Computed values

Calculations on Pd3 cluster on Ir(111) (most stable configuration found, no reaction with the surface) with RPBE (remark: the same calculation in r2SCAN+rVV10 missed its lab check) yield an island binding energy per atom with respect to well-separated adatoms (> 0 if bound) of 0.10 eV, a binding energy of one atom to the rest of the adsorbed cluster, relative to an isolated adatom (positive if bound) of 0.21 eV and an Eb/n relative to isolated gas-phase atoms (positive = bound) of 3.04 eV.

Calculations on the [Hg(C6H5N3)(H2O)5]2+ cation in aqueous media (distorted octahedral, singlet, ligand bound by 1 ring N, protonated at ring N; ligand, in any protonation state: benzotriazole) with B3LYP-D4/C-PCM with no outer waters yield an O–H distance for the bond involving the most positive hydrogen atom of 0.973 Å, an E_ZPE of 598.3 kJ/mol and a Hg coordination number of 6.

Calculations on the restructured bare (0001) surface of β-Si3N4 following adsorption of 4.7 molecules of HF per square nanometer (simulation cell with a 1.50 nm² cross-section parallel to the surface) with r²SCAN+rVV10 (remark: a rebuilt layer, which a real surface needn't reach) yield a ΔE_vac vs. the unmodified surface (referenced to the potential deep in the slab) of -0.25 eV.

Calculations on a Zn atom (bonded to 4 O; 2.36 Å from the defect) at an O vacancy with one H 3.8 Å away (charge -1; as H on metal; the missing O was bonded to 3 Ga; the metals nearest to the vacant site are Ga at 1.4 Å, In at 2.1 Å, Zn at 2.4 Å, Ga at 3.3 Å and Ga at 3.4 Å) in amorphous In-Ga-Zn oxide (In:Ga:Zn = 1:3:2) with HSE06 on r²SCAN geometries (remark: such values missed their lab check; a learned potential made the glass; metals trap two of the electrons, and in HSE06 such forms are almost never as stable as charge +1) yield a C_Q(⁶⁷Zn) of -19.0 MHz.

With HSE06, we obtain for interstitial oxygen in amorphous gallium zinc oxide (Ga:Zn = 2:1) (remark: a learned potential made the glass; not checked against measurements, and a related check on crystals missed) a standard deviation over sites of the Fermi level at which charge states 0 and -2 have equal formation energy of 0.19 eV and a standard deviation over sites of the (0/-2) transition level above the valence band maximum of 0.30 eV.

With HSE06-D3//r²SCAN+rVV10, we obtain for PH3 on GaAs(100)-(2×2) terminated by As-S dimers (associative (non-dissociative) adsorption at 0.78 nm⁻²) (remark: not checked against measurements; a bond of the surface opens) an adsorption energy, negative when adsorption is favourable of -0.59 eV.

Calculations on the gas-phase ion-pair formation e⁻ + NbF5(PMe3) → NbF4(PMe3)⁺ + F⁻ + e⁻ with r²SCAN-D4//ωB97X-D3(BJ) (remark: not checked against measurements) yield a thermochemical threshold Eth(0 K) of 8.66 eV.

With HSE06, we obtain for In_Hf near the a-HfO2/a-InGa3Zn2O8 interface (layer: amorphous HfO2, distance from interface 2: 0.6 Å, bonded atoms: 6 O) (remark: one site in one model; includes a wider rearrangement of the stack; involves a charge at which the stack's own anions bond to each other; not converged with the cell's size; this method missed its lab check) a U_eff = E(q+1) + E(q−1) − 2E(q) at q = 0 of -1.31 eV.

With rev-vdW-DF2, we obtain for Re_3 on single-layer MoSe2 (most stable configuration found, no reaction with the surface) (remark: the same calculation in r2SCAN+rVV10 missed its lab check; rests on an intact structure that is metastable against reacting with the surface) an island binding energy per atom with respect to well-separated adatoms (> 0 if bound) of 2.48 eV, a binding energy of one atom to the rest of the adsorbed cluster, relative to an isolated adatom (positive if bound) of 3.96 eV, a ΔE per atom relative to bulk metal of 4.21 eV and an Eb/n relative to isolated gas-phase atoms (positive = bound) of 3.87 eV.

Calculations on the reaction SiH3N(CH3)2* → N(CH3)2* + SiH3* on Ru/Si-terminated CsCl-type RuSi(110) precovered with 12.3 O per nm² (0.97 nm² of surface per periodic cell) with optB88-vdW//rev-vdW-DF2 (remark: the same calculation in rev-vdW-DF2 missed its lab check on clean surfaces' barriers; the surface itself rearranges; counts from the reactant's rearranged layer; the top may be too high, as its layer is in a higher form than the reactant's; the search may have missed a lower arrangement of the layer; may include a further rebuilding of the surface) yield an Ea,app (from the gas-phase reactant) of 1.28 eV.

Calculations on O_i near the m-HfO2(001)/a-SiO2 interface (2.3 Å into the monoclinic HfO2 from interface 2, bonded to 3 Hf at charge 0, bonded to 3 Hf at charge -2) with HSE06 (remark: one site in one model; a metastable level; the defect moves or rebonds away from this site; this method missed its lab check; includes rebonding) yield a ΔQ (0/-1) of 4.8 amu^½ Å.

With HSE06, we obtain for an indium–indium defect pair (In_Sn–In_Sn) in rutile SnO2 [P4_2/mnm] (ground-state configuration in each charge state) (remark: the supercell may bias an open shell's anisotropy; not checked against measurements) a (0/-1) charge transition level above the VBM at -1.5% hydrostatic volume change of 0.604 eV, a (0/-1) charge transition level above the VBM at +1.5% hydrostatic volume change of 0.626 eV, a Fermi level above EV at which the stable charge state changes between 0 and -1, with -2% biaxial strain in the (001) plane of 0.611 eV, a Fermi level above EV at which the stable charge state changes between 0 and -1, with +2% biaxial strain in the (001) plane of 0.628 eV, a (0/-1) charge transition level above the VBM at -1% strain under uniaxial stress along [100], most favorable defect orientation of 0.618 eV and a (0/-1) charge transition level above the VBM at +1% strain under uniaxial stress along [100], most favorable defect orientation of 0.619 eV.

With HSE06 on r²SCAN geometries, we obtain for an O atom (bonded to 1 In and 3 Zn; to 1 In and 2 Zn without the defect; 3.00 Å from the defect) at an O vacancy holding two H (charge 0; as two H on metals; the missing O was bonded to 1 Ga and 3 Zn; nearest metals Zn at 1.9 Å, Zn at 2.0 Å, Zn at 2.5 Å, Ga at 3.2 Å and Zn at 3.3 Å) in amorphous In-Ga-Zn oxide (In:Ga:Zn = 2:1:3) (remark: such values missed their lab check; a learned potential made the glass) a nuclear quadrupole coupling constant C_Q of ¹⁷O of 4.17 MHz.

With HSE06 on r²SCAN geometries, we obtain for a Zn atom (bonded to 4 O; 3.18 Å from the defect) at an O vacancy (charge 0; the missing O was bonded to 1 Ga and 2 Zn; nearest metals Ga at 1.5 Å, Zn at 1.5 Å, Zn at 1.8 Å, Ga at 3.1 Å and Zn at 3.2 Å) in non-crystalline Ga-Zn oxide of metal composition Ga:Zn = 1:5 (remark: such values missed their lab check; a learned potential made the glass) a C_Q(⁶⁷Zn) of 42.1 MHz.

Calculations on As on W's site in free-standing monolayer 2H-WS2 with HSE06 (remark: a lower bound, as the guest's own compounds aren't counted; not checked against measurements) yield a neutral-state formation energy at W-rich chemical potentials, with solid arsenic as the As source of 6.00 eV and a neutral-state formation energy at S-rich chemical potentials, with solid arsenic as the As source of 3.26 eV.

With r²SCAN on r²SCAN+rVV10 geometries, we obtain for a surface Hf atom (bonded to 6 O, and to F of the adsorbate; 1.2 Å below the adsorbate-free surface's top heavy atom) beside intact adsorbed hexafluorobutadiene on clean monoclinic HfO2(-111) surface (coverage 0.76 × 10¹⁴ cm⁻²) (remark: at best metastable, as a reacted form is lower) a Hf Bader charge (ground state) of 2.66 e and a net Bader charge of the core-ionized hafnium atom, core-hole charge included of 2.79 e.

With r²SCAN+rVV10, we obtain for the reaction Cl(g) → Cl(surface) on initially unpassivated palladium (100) surface with chlorine adsorbed to an areal density of 6.6 atoms/nm² (simulation cell with a 1.21 nm² cross-section parallel to the surface) (remark: this method missed its lab check; its electronic state is in doubt; r2SCAN+rVV10's magnetism here may be an artefact) an average reaction energy from zero to this coverage of -3.42 eV.

With HSE06 on r²SCAN geometries, we obtain for a Zn atom (bonded to 4 O at 1.88 to 2.02 Å) in non-crystalline In-Zn oxide of metal composition In:Zn = 1:3 (pristine structure from quench run 5) (remark: such values missed their lab check; a learned potential made the glass) a C_Q(⁶⁷Zn) of 24.4 MHz.

With PBEsol on HSE06 geometries, we obtain for a cobalt atom occupying a silicon lattice site in 3C-SiC (3C polytype, charge -1, spin 2, about D2d symmetry, nucleus: Co with 4 C at 1.99 Å, part of the defect and with the most spin) (remark: transition-metal guests' couplings missed their lab check; not a gapped ground state in this method; the orbital term is left out, and may be large) an isotropic hyperfine coupling constant of ⁵⁹Co of -55.5 MHz and an anisotropic ⁵⁹Co hyperfine parameter b (A∥ = a + 2b) of 7.95 MHz.

Calculations on the ligand transfer F* + BBr3 → Br* + BFBr2, which hands Br to a top Si atom (originally bonded to 3 O and 1 F) on amorphous SiO2 with 4.1 F per nm² (1.45 nm² cell) with ωB97M-V//r²SCAN+rVV10 with a CCSD(T) cluster correction (remark: not checked against measurements; one patch of a glass that a learned potential made; the surface is metastable, as it has a lower form) yield a ΔE_ads before reaction (negative if bound) of -0.54 eV, an overall reaction energy, separated reactants to separated products of 0.03 eV, an energy change from the separated reactants to the products as adsorbed, desorption not included of -0.39 eV and an E_des(product) of 0.42 eV.

With HSE06 on r²SCAN geometries, we obtain for the recoil ejection of H2O from the surface of a-InGaZnO4 dosed with 7.7 HF per nm², starting from the bare surface (T = 0 K, supercell area 1.16 nm², outward normal recoil of the whole H2O species, with its O atom 0.65 Å deeper than the topmost atom and 1 O–Zn bond to the surface) (remark: not checked against measurements; a learned potential made the glass) an unrelaxed removal energy of neutral H2O (all atoms fixed) of 1.50 eV.

Calculations on F diffusion along the coincidence interface of Rh(111) with two sheets of graphene (13:16 surface unit cell match, twist angle 13.9°, graphene strain -1.6% and -1.6%) with r²SCAN+rVV10 (remark: the same calculation in r2SCAN missed its lab check; an idealized interface) yield a segregation energy from the energetically most favorable site in bulk rhodium (negative if exothermic) of -3.22 eV.

Calculations on c-CCHCH(O)CHCH/Rh(100) with rev-vdW-DF2 (remark: this method missed its lab check) yield an E_form (ref. H2O(g), CH4(g), H2(g)) of 5.16 eV.

Calculations on the etch step COF2(g) → COF (on 1 Ni and 1 O) + F (on 2 Ni), with the surface's Ni-O parted (COF2 breaking its C-F bond) on bare NiO(100) (1.38 nm² cell) with r²SCAN+rVV10 (remark: no Hubbard U) yield a ZPE correction to the reaction energy (separated reactants → product) of 0.04 eV.

With PBE0-D3(BJ) on r²SCAN+rVV10 geometries, we obtain for the reaction Al-N + CH3OH → Al-OCH3 + H-N of one molecule with one Al-N bond in amorphous AlN (at one 1.83 Å bond picked for a low product, with the attacked Al bonded to 4 N, and the leaving N to 3 Al at angles of 116° and 136° to the bond) (remark: a learned potential made the glass) a theoretical band gap Eg at Γ of the pristine host (no molecule present) of 4.14 eV.

With ωB97X-D3(BJ), we obtain for the gas-phase ligand exchange SiH2Br2 + BH3 → SiH3Br + BH2Br a r(Si–Br) of the reacting bond in the first reactant of 2.20 Å, a Mayer bond index for the Si-Br bond that reacts in the first reactant of 1.18, a first reactant's Hirshfeld charge on silicon of 0.30 e, a B–H interatomic distance for the bond undergoing reaction in the second reactant of 1.20 Å, a Mayer bond order of the second reactant's reacting boron–hydrogen bond of 0.98 and a charge on the boron centre in the second reactant by Hirshfeld partitioning of 0.18 e.

With r²SCAN+rVV10 on r²SCAN geometries, we obtain for the recoil ejection of Cl from the surface of Si(110):H (1 H per top Si) + 1.6 HCl/nm² (outermost Cl coordinated to 1 Si of the surface, kicked straight out along the normal, lateral cell area 1.25 nm², 0 K) (remark: the same calculation in r2SCAN missed its lab check on differences between elements' cohesive energies) an energy to remove a neutral Cl atom to infinity without relaxation of 4.56 eV.

Calculations on gaseous Ni(OH) (name: hydroxonickel) with binary-encounter-Bethe (BEB) theory on Hartree-Fock orbitals with an ωB97M-V threshold (remark: not checked against measurements; Hartree-Fock's electronic state differs from DFT's, so it's rougher) yield an electron-impact TICS at 10 eV of 0.245 Å², an electron-impact TICS at 12 eV of 0.558 Å², an electron-impact TICS at 15 eV of 1.21 Å² and an electron-impact TICS at 20 eV of 2.21 Å².

With G0W0@ωB97X-D3(BJ)//ωB97X-D3(BJ), we obtain for gaseous LaCp2H (name: bis(cyclopentadienyl)hydridolanthanum) (remark: not checked against measurements) a binding energy of occupied level 13 counted down from the HOMO, degenerate levels counted once of 26.8 eV and a binding energy of occupied level 14 counted down from the HOMO, degenerate levels counted once of 27.3 eV.

Calculations on gaseous ZrF(NMe2)2 (name: bis(dimethylamido)fluorozirconium) with binary-encounter-Bethe (BEB) theory on G0W0 levels//ωB97X-D3(BJ) (remark: not checked against measurements) yield an electron-impact TICS at 8 eV of 0.502 Å², an electron-impact TICS at 10 eV of 1.39 Å², an electron-impact TICS at 12 eV of 2.52 Å², an electron-impact TICS at 15 eV of 4.66 Å², an electron-impact TICS at 20 eV of 9.61 Å² and an electron-impact TICS at 30 eV of 16.6 Å².

Calculations on bond scission in Mo(NH)(PF3)2* to give Mo(NH)(PF3)* and PF3* on a β-Mo2N(001) slab terminated by Mo and N atoms with harmonic transition-state theory on RPBE//rev-vdW-DF2 (remark: only an estimate, as no saddle converged) yield a log10 of the forward rate constant in s⁻¹ at 200 °C of 3.6, a log10 of the forward rate constant in s⁻¹ at 300 °C of 5.2, a log10 of the forward rate constant in s⁻¹ at 400 °C of 6.4 and a base-10 logarithm of the per-site reverse rate constant in s⁻¹ at 300 °C and unit coverages of 7.3.

With r2SCAN, we obtain for BAs [F-43m] (pure shear stress on the (110) plane in the [001] direction) a Cauchy shear stress at 21% shear strain of 29.1 GPa, a Cauchy shear stress at 23.6% shear strain of 30.0 GPa, a Cauchy shear stress at 24.5% shear strain of 30.0 GPa, a Cauchy shear stress at 26.2% shear strain of 29.2 GPa and a Cauchy shear stress at 28% shear strain of -1.15 GPa.